DFT results

At the r²SCAN level, O_i in a-Ga-Zn-O (Ga:Zn = 1:1) (charge 0, as a peroxide ion, with O bonded to Zn at 2.02 Å, Ga at 2.04 Å, Zn at 2.25 Å, and O bonded to Zn at 1.99 Å, Zn at 2.02 Å) (remark: a learned potential made the glass) shows a r(O–O) of 1.495 Å, a wavenumber of the highest harmonic normal mode of the defect in a frozen host of 846 cm⁻¹ and an average Bader charge of those O atoms of -0.72 e.
According to r²SCAN, O_i in a-In-Ga-Zn-O (In:Ga:Zn = 5:1:6) (charge 0, as a peroxide ion, with O bonded to Zn at 2.05 Å, Zn at 2.16 Å, In at 2.22 Å, and O bonded to Zn at 1.94 Å, Zn at 2.24 Å, In at 2.32 Å, Zn at 2.46 Å) (remark: a learned potential made the glass) has a r(O–O) of 1.485 Å, a wavenumber of the highest harmonic normal mode of the defect in a frozen host of 867 cm⁻¹ and an average Bader charge of those O atoms of -0.72 e.
At the r²SCAN level, an interstitial O2 molecule in amorphous In-Ga-Zn oxide (In:Ga:Zn = 5:1:3) (charge -1, as a superoxide ion, with O bonded to Zn at 2.10 Å, In at 2.28 Å, and O bonded to Zn at 2.21 Å, Zn at 2.26 Å) (remark: a learned potential made the glass) shows a r(O–O) of 1.327 Å, a wavenumber of the highest harmonic normal mode of the defect in a frozen host of 1161 cm⁻¹ and an average Bader charge of those O atoms of -0.41 e.
According to r²SCAN, an interstitial O2 molecule in amorphous InGaZnO4 (cooled at 3 K/ps) (charge -2, as a peroxide ion, with O bonded to Zn at 2.01 Å, Ga at 2.02 Å, and O bonded to In at 2.18 Å, In at 2.22 Å) (remark: a learned potential made the glass) has a r(O–O) of 1.460 Å, a wavenumber of the highest harmonic normal mode of the defect in a frozen host of 900 cm⁻¹ and an average Bader charge of those O atoms of -0.70 e.